Computed values

formula  space group  case  functional  remark  defect formation energy [eV]
Ta2HfSi6  #21  neutral interstitial N, 36-atom cell, from the pure elements  r²SCAN+D3(BJ)-ATM+SOC  doubtful: it includes the strain energy of another functional's geometry  0.68